Task: estimate the rev-vdW-DF2 result for ZrRh2Au (space group P4/mmm) (on the lattice of ZrRh2Cu) (remark: without LO-TO splitting).
Answer: highest optical phonon frequency at Γ 238 cm⁻¹

Task: estimate the DFT (r2SCAN) result for NaNiCl3 (space group R-3).
Answer: largest on-site spin moment 1.625 μ_B

Task: estimate the DFT (LDA) result for KRbS2Tl2 (space group No. 6).
Answer: V/N 30 Å^3/atom

Task: estimate the DFT-PBEsol result for La3SSe2Te3Tl3 (space group No. 8).
Answer: ε_∞ (isotropic average) 9.002 and static refractive index n(0) averaged over directions 3.000

Task: estimate the MACE-MPA-0 (machine-learned potential) result for alpha-BMo (-0.8% biaxial strain in the (100) plane).
Answer: strain energy 2.738 meV atom⁻¹ and ⟨σ_∥⟩ (tension positive) -5.307 GPa

Q: What does hybrid DFT (HSE06) give for Zr2VSi2Ge (space group Cmmm)?
A: The net magnetic moment μ is 0.2 μ_B/atom.

Q: What does MACE-MPA-0 (machine-learned potential) give for LiPd2Y6Zn3 (space group No. 107)?
A: The V/N is 23 Å^3/atom.

Q: What does DFT-PBEsol give for Cd2O4Zr (space group No. 55)?
A: The bulk elastic modulus is 121 GPa.